crystal	symmetry	system	theory	result	experiment
Zr₂GeC MAX phase	-	biaxially strained by +2.25% in the (0001) plane	DFT (r2SCAN)	lattice parameter a 3.417 Å; c 13.47 Å; crystal density 6.510 g/cc; mean nearest-neighbour distance 2.476 Å; shortest C nearest-neighbour distance 2.338 Å; longest center-to-vertex distance in the C coordination polyhedron 2.338 Å	-
Bi₂Pb₂S₅	P3̄m1	-	r2SCAN+rVV10	lattice parameter a 4.190 Å; c 30.24 Å; crystal density 7.172 g/cc; mean nearest-neighbour distance 2.811 Å	Bi2Pb2S5 (cosalite, Pnma): density = 6.5 g/cm³ (printed as specific gravity)
C₇H₁₁NO₄	P2₁	at p = 2 GPa	r2SCAN+D3(BJ)	lattice parameter a 4.403 Å; unit-cell edge length b 14.34 Å; c 5.273 Å; crystal density 1.742 g/cc; mean nearest-neighbour distance 1.085 Å; shortest N nearest-neighbour distance 1.330 Å	-
CuTi₆TeSe	P6̄	-	DFT (r2SCAN)	lattice parameter a 6.982 Å; c 3.552 Å; crystal density 6.172 g/cc; mean nearest-neighbour distance 2.589 Å	-
MoNbSi	Pnma	at p = 5 GPa	DFT (r2SCAN)	lattice parameter a 6.761 Å; unit-cell edge length b 3.356 Å; c 8.016 Å; crystal density 7.923 g/cc; mean nearest-neighbour distance 2.507 Å; shortest Mo nearest-neighbour distance 2.457 Å	-
ordered PbHf₀.₅Ti₀.₅O₃	I4/mmm	-	hybrid DFT (HSE06)	lattice parameter a 5.691 Å; c 8.047 Å; crystal density 9.389 g/cc; mean nearest-neighbour distance 2.144 Å	-
WV₃Si₂C₆	P3m1	P3m1 ordering, 0% unlike pairs	DFT (PBEsol)	lattice parameter a 3.110 Å; c 16.02 Å; crystal density 5.754 g/cc; mean nearest-neighbour distance 1.913 Å	-
GaSb (gallium(III) antimonide)	Pa3̄	biaxially strained by -0.8% in the (111) plane	DFT (r2SCAN)	lattice parameter a 7.484 Å; crystal density 6.069 g/cc; mean nearest-neighbour distance 2.626 Å; shortest Ga nearest-neighbour distance 2.625 Å; longest center-to-vertex distance in the Ga coordination polyhedron 2.703 Å; lattice strain perpendicular to the (111) planes 0.428 %	unstrained GaSb (zincblende, F-43m): density = 5.62 g/cm³
MnFe5PtPd	Amm2	-	DFT (PBEsol)	lattice parameter a 3.136 Å; unit-cell edge length b 8.069 Å; c 7.975 Å; crystal density 10.46 g/cc; mean nearest-neighbour distance 2.528 Å	-
PtNi₃Pd₈	P1	+1.6% strain applied along the [100] axis	DFT (PBEsol)	lattice parameter a 5.301 Å; unit-cell edge length b 5.386 Å; c 6.822 Å; crystal density 12.26 g/cc; mean nearest-neighbour distance 2.593 Å; shortest Pt nearest-neighbour distance 2.570 Å	-
InAg₂SbSe₄	I4̄m2	biaxially strained by +1% in the (001) plane	DFT (r2SCAN)	lattice parameter a 5.712 Å; c 11.45 Å; crystal density 6.832 g/cc; mean nearest-neighbour distance 2.822 Å; shortest Ag nearest-neighbour distance 2.856 Å; longest center-to-vertex distance in the Ag coordination polyhedron 2.952 Å	-
RbCoF₃ (rubidium cobalt trifluoride)	P3̄m1	-	PBE+U	lattice parameter a 6.004 Å; c 14.68 Å	-